{"formula": "LaSc2Ge3", "sg": "P21/c", "xc": "r²SCAN", "remark": "the magnetic order is undecided", "maximum on-site magnetic moment [Bohr magnetons]": 0.09, "spontaneous magnetization [T]": 0.03, "unsigned degree of spin polarisation at E_F [%]": 2}
{"formula": "Fe3VSeS3", "sg": "Cc, no. 9", "xc": "r²SCAN+D4", "maximum on-site magnetic moment [Bohr magnetons]": 3.23, "spontaneous magnetization [T]": 0.00, "magnetic energy difference ΔE = E_other − E_FM (lowest-energy other order) [meV per magnetic atom]": -197}
{"formula": "AlVO2(BO3)", "sg": "Cc, no. 9", "xc": "r²SCAN+U", "remark": "the magnetic order is undecided", "maximum on-site magnetic moment [Bohr magnetons]": 0.82, "spontaneous magnetization [T]": 0.17, "magnetic energy difference ΔE = E_other − E_FM (lowest-energy other order) [meV per magnetic atom]": 0.0}
{"formula": "FeCoAl2", "sg": "P4/mmm, no. 123", "xc": "GGA-PBEsol", "maximum on-site magnetic moment [Bohr magnetons]": 0.56, "spontaneous magnetization [T]": 0.13, "unsigned degree of spin polarisation at E_F [%]": 64, "magnetic energy difference ΔE = E_other − E_FM (lowest-energy other order) [meV per magnetic atom]": 7}
{"formula": "NiCo2S6", "sg": "Pbca, no. 61", "xc": "r²SCAN", "remark": "the magnetic order is undecided", "maximum on-site magnetic moment [Bohr magnetons]": 1.25, "spontaneous magnetization [T]": 0.18, "unsigned degree of spin polarisation at E_F [%]": 100, "magnetic energy difference ΔE = E_other − E_FM (lowest-energy other order) [meV per magnetic atom]": -3}
{"formula": "AlRuO4", "sg": "I41md, no. 109", "xc": "r²SCAN", "maximum on-site magnetic moment [Bohr magnetons]": 1.41, "spontaneous magnetization [T]": 0.00, "magnetic energy difference ΔE = E_other − E_FM (lowest-energy other order) [meV per magnetic atom]": -154}
{"formula": "FeIrGa", "sg": "Imm2, no. 44", "xc": "r²SCAN+rVV10", "maximum on-site magnetic moment [Bohr magnetons]": 3.08, "spontaneous magnetization [T]": 0.98, "unsigned degree of spin polarisation at E_F [%]": 41, "magnetic energy difference ΔE = E_other − E_FM (lowest-energy other order) [meV per magnetic atom]": 57}
{"formula": "YCr2As3", "sg": "P63/mcm, no. 193", "xc": "r²SCAN+rVV10", "maximum on-site magnetic moment [Bohr magnetons]": 3.10, "spontaneous magnetization [T]": 0.61, "unsigned degree of spin polarisation at E_F [%]": 58, "magnetic energy difference ΔE = E_other − E_FM (lowest-energy other order) [meV per magnetic atom]": 23}
{"formula": "CuMgNiCoSe4", "sg": "P63/mmc, no. 194", "xc": "r²SCAN+rVV10", "maximum on-site magnetic moment [Bohr magnetons]": 2.07, "spontaneous magnetization [T]": 0.00, "unsigned degree of spin polarisation at E_F [%]": 0.00, "magnetic energy difference ΔE = E_other − E_FM (lowest-energy other order) [meV per magnetic atom]": -80}
{"formula": "Ca2RuO5", "sg": "P-1", "xc": "r²SCAN", "maximum on-site magnetic moment [Bohr magnetons]": 0.88, "spontaneous magnetization [T]": 0.00, "magnetic energy difference ΔE = E_other − E_FM (lowest-energy other order) [meV per magnetic atom]": -13}
{"formula": "Mg2Ti2Se5", "sg": "C2/m, no. 12", "xc": "r²SCAN+rVV10", "remark": "the magnetic order is undecided", "maximum on-site magnetic moment [Bohr magnetons]": 0.80, "spontaneous magnetization [T]": 0.12, "unsigned degree of spin polarisation at E_F [%]": 100, "magnetic energy difference ΔE = E_other − E_FM (lowest-energy other order) [meV per magnetic atom]": 0.0}
{"formula": "Mg3IrO5", "sg": "Pmn21", "xc": "r²SCAN", "maximum on-site magnetic moment [Bohr magnetons]": 0.25, "spontaneous magnetization [T]": 0.00, "unsigned degree of spin polarisation at E_F [%]": 0.00, "magnetic energy difference ΔE = E_other − E_FM (lowest-energy other order) [meV per magnetic atom]": -5}
{"formula": "Y2CuFeO5", "sg": "Pmn21, no. 31", "xc": "HSE", "maximum on-site magnetic moment [Bohr magnetons]": 3.90, "spontaneous magnetization [T]": 0.00, "magnetic energy difference ΔE = E_other − E_FM (lowest-energy other order) [meV per magnetic atom]": -127}
{"formula": "ZnMnCrTe3", "sg": "P3m1, no. 156", "xc": "r²SCAN+rVV10", "maximum on-site magnetic moment [Bohr magnetons]": 4.44, "spontaneous magnetization [T]": 0.04, "unsigned degree of spin polarisation at E_F [%]": 10, "magnetic energy difference ΔE = E_other − E_FM (lowest-energy other order) [meV per magnetic atom]": -72}
{"formula": "molybdenum(III) oxide (Mo2O3)", "sg": "P63/mcm, no. 193", "xc": "r²SCAN+U", "maximum on-site magnetic moment [Bohr magnetons]": 1.63, "spontaneous magnetization [T]": 0.00, "magnetic energy difference ΔE = E_other − E_FM (lowest-energy other order) [meV per magnetic atom]": -444.3}
{"formula": "SmAgUO5", "sg": "P4/nmm", "xc": "r²SCAN", "remark": "4f moments left out", "maximum on-site magnetic moment [Bohr magnetons]": 1.19, "spontaneous magnetization [T]": 0.00, "unsigned degree of spin polarisation at E_F [%]": 0.00, "magnetic energy difference ΔE = E_other − E_FM (lowest-energy other order) [meV per magnetic atom]": -18}
{"formula": "CuAuCrO5", "sg": "Cmme", "xc": "r²SCAN+U", "maximum on-site magnetic moment [Bohr magnetons]": 0.86, "spontaneous magnetization [T]": 0.00, "magnetic energy difference ΔE = E_other − E_FM (lowest-energy other order) [meV per magnetic atom]": -7}
{"formula": "Ba3Cu2O5", "sg": "P-1, no. 2", "xc": "r²SCAN", "maximum on-site magnetic moment [Bohr magnetons]": 0.53, "spontaneous magnetization [T]": 0.00, "magnetic energy difference ΔE = E_other − E_FM (lowest-energy other order) [meV per magnetic atom]": -83}
{"formula": "Sc2Fe3Sn", "sg": "P-3m1", "xc": "r²SCAN", "maximum on-site magnetic moment [Bohr magnetons]": 3.03, "spontaneous magnetization [T]": 0.80, "unsigned degree of spin polarisation at E_F [%]": 45, "magnetic energy difference ΔE = E_other − E_FM (lowest-energy other order) [meV per magnetic atom]": 34}
{"formula": "Li2FeP4O12", "sg": "Pmna, no. 53", "xc": "HSE", "remark": "the magnetic order is undecided", "maximum on-site magnetic moment [Bohr magnetons]": 3.46, "spontaneous magnetization [T]": 0.00, "magnetic energy difference ΔE = E_other − E_FM (lowest-energy other order) [meV per magnetic atom]": 0.0}
{"formula": "CuMn4GaSe8", "sg": "F-43m, no. 216", "xc": "r²SCAN", "maximum on-site magnetic moment [Bohr magnetons]": 3.98, "spontaneous magnetization [T]": 0.62, "unsigned degree of spin polarisation at E_F [%]": 96, "magnetic energy difference ΔE = E_other − E_FM (lowest-energy other order) [meV per magnetic atom]": 62}
{"formula": "MnTa2O6", "sg": "P42/mnm", "xc": "r²SCAN+U", "maximum on-site magnetic moment [Bohr magnetons]": 4.20, "spontaneous magnetization [T]": 0.00, "magnetic energy difference ΔE = E_other − E_FM (lowest-energy other order) [meV per magnetic atom]": -5}
{"formula": "Ag2TiSnO6", "sg": "Pmmn, no. 59", "xc": "r²SCAN+rVV10", "maximum on-site magnetic moment [Bohr magnetons]": 0.45, "spontaneous magnetization [T]": 0.00, "magnetic energy difference ΔE = E_other − E_FM (lowest-energy other order) [meV per magnetic atom]": -12}
{"formula": "C15 YFe2", "sg": "Fd-3m, no. 227", "xc": "r²SCAN", "maximum on-site magnetic moment [Bohr magnetons]": 2.58, "spontaneous magnetization [T]": 0.86, "unsigned degree of spin polarisation at E_F [%]": 75, "magnetic energy difference ΔE = E_other − E_FM (lowest-energy other order) [meV per magnetic atom]": 81, "experiment": "ordered moment 1.77 μB (cubic, for Fe, from net magnetization and neutron Y moment), saturation moment per atom 0.967 μB (0 K)"}